Within DFT (r2SCAN), the (001) surface of LaPd4Sn2 in P42/mnm (10.6 Å film) is found to have a mean distance to the nearest neighbour of 2.733 Å, a distance between the film's outermost nuclei of 8.800 Å and a shortest distance between two atoms of 2.603 Å.
Within DFT (r2SCAN), the MgZn3O4 (010) surface in P2_1/m (7.5 Å film) is found to have a mean distance to the nearest neighbour of 2.039 Å, a distance between the film's outermost nuclei of 5.948 Å and a shortest distance between two atoms of 1.987 Å.
Within DFT (PBEsol), a (100)-oriented film of CaZn2Al2 (about 8 Å thick, with Si for the outermost Al) is found to have a mean distance to the nearest neighbour of 2.642 Å, a height between the outermost atoms of 6.462 Å and a distance from a replaced site to the nearest atom of the rest of the film of 2.501 Å.
Within DFT (r2SCAN), the VW (001) surface in Imma (4.3 Å film) is found to have a mean distance to the nearest neighbour of 2.536 Å, a distance between the film's outermost nuclei of 2.014 Å and a shortest distance between two atoms of 2.536 Å.